{"formula": "Cs-Pb-Sn compound Cs2PbSn", "sg": "Ibca, #73", "xc": "r2SCAN+rVV10", "ΔE_f [eV per atom]": -0.42}
{"formula": "Al1 P1 Se4", "sg": "I-4, #82", "xc": "HSE06", "calculated bandgap [eV]": 2.29}
{"formula": "copper cobalt oxide (CuCoO2)", "sg": "Pca21, #29", "xc": "r2SCAN+U", "ΔE_f [eV per atom]": -0.82}
{"formula": "calcium yttrium nickel fluoride (CaYNiF7)", "sg": "P21, #4", "xc": "r2SCAN+U", "ΔE_f [eV per atom]": -3.73}
{"formula": "Pb3(PO4)2", "sg": "C2/c", "xc": "r2SCANh", "remark": "the crystal is unstable", "decomposition energy for PbO(s) release [eV per formula unit of PbO]": 0.62}
{"formula": "zirconium ruthenium oxide (ZrRuO4)", "sg": "Cmmm, #65", "xc": "r2SCAN", "ΔE_f [eV per atom]": -2.35}
{"formula": "Ag2 O5 Si1", "sg": "P21, #4", "xc": "r2SCAN", "maximum local magnetic moment [μB]": 0.57, "μ_0M_s [T]": 0.00, "E(lowest non-FM order) − E(FM) [meV per magnetic atom]": -8}
{"formula": "As1 Cu1 Mo1 S1", "sg": "R3m, #160", "xc": "r2SCAN+rVV10", "ΔE_f [eV per atom]": -0.35}
{"formula": "Ti-Ta-Mn compound TiTa2Mn", "sg": "F-43m, #216", "xc": "r2SCAN", "K_0 [GPa]": 135}
{"formula": "Sn2(PO4)F", "sg": "P21", "case": "no spin", "xc": "r2SCAN+rVV10", "crystal density [g/cm3]": 4.71, "E_coh per atom [eV per atom]": 4.94}
{"formula": "antimony", "sg": "Imma, #74", "case": "non-spin-polarized", "xc": "r2SCAN+rVV10", "crystal density [g/cm3]": 6.64, "E_coh per atom [eV per atom]": 2.79, "DOS at E_F [per eV per atom]": 0.073, "lab value": "Sb (R-3m): cohesive energy = 262 kJ/mol, or 2.72 eV per atom (atomisation energy); Sb (alpha (grey), rhombohedral, R-3m): density = 6.68 g/cm³ (298 K)"}
{"formula": "O4 Si1 V2", "sg": "Fd-3m, #227", "xc": "r2SCAN+U", "calculated volume deformation potential a_V of the bandgap [eV]": 2.22, "dE_g/dP [meV per GPa]": -10.9, "calculated derivative of the smallest direct bandgap with respect to ln V [eV]": 2.22, "increase in the magnetic moments when the cell volume grows by 1% [%]": 0.28}
{"formula": "copper nickel sulfide (CuNiS4)", "sg": "P21/c, #14", "xc": "r2SCAN", "ΔE_f [eV per atom]": -0.30}
{"formula": "La2Co2S5", "sg": "P-4m2", "xc": "r2SCAN+rVV10", "net magnetic moment μ [μ_B/atom]": 0.00}
{"formula": "strontium scandium zirconium nitride (SrScZrN3)", "sg": "I4mm, #107", "xc": "r2SCAN", "average volume per atom [Å³/atom]": 15.4}
{"formula": "F9 K7 Mg3 O12 Os2 Ta2", "sg": "P4/nmm, #129", "xc": "r2SCAN+rVV10", "crystal density [g/cm3]": 5.59, "E_coh per atom [eV per atom]": 5.34}